Calculated properties

Formula & Method & Remark & Result & experiment \\
\hline
F-43m GaN(110) on P21/m HfS3(001) & r2SCAN+rVV10 with HSE06 band edges & - & valence offset (film less substrate) 0.52 eV; conduction offset (film less substrate) 1.58 eV & - \\
F-43m BP(110) on P21/c Sr2B2O5(001) & r2SCAN+rVV10 with HSE06 band edges & - & valence offset (film less substrate) 2.43 eV; conduction offset (film less substrate) -1.79 eV & - \\
F-43m AlSb(110) on F-43m InAs(110) & r2SCAN+rVV10 with HSE06 band edges & - & valence offset (film less substrate) 0.19 eV & the interface of AlSb with InAs: valence band offset 0.13 eV (in size) \\
P-4m2 AlInAs2(001) [zincblende (100)] on P4/nmm PrOCl(001) & r2SCAN+rVV10 with HSE06 band edges & 4f levels left out & valence offset (film less substrate) 3.08 eV; conduction offset (film less substrate) -1.41 eV & - \\
PrN(100) grown on CaTe(100) & r2SCAN+rVV10 with HSE06 band edges & 4f levels left out & valence offset (film less substrate) 0.98 eV; conduction offset (film less substrate) -0.62 eV & - \\
cubic CdSe(110) grown on KPrTe$_{2}$(10$\bar{1}$1) & r2SCAN+rVV10 with HSE06 band edges & 4f levels left out & valence offset (film less substrate) -0.67 eV; conduction offset (film less substrate) -0.88 eV & - \\
Ge(110) grown on ScAlN$_{2}$(110) [wurtzite (10-10)] & r2SCAN+rVV10 with HSE06 band edges & - & valence offset (film less substrate) 2.43 eV; conduction offset (film less substrate) -1.11 eV & - \\
NaInS$_{2}$(10$\bar{1}$4) grown on CaGa$_{4}$O$_{7}$(110) & r2SCAN+rVV10 with HSE06 band edges & - & valence offset (film less substrate) 1.38 eV; conduction offset (film less substrate) -0.30 eV & - \\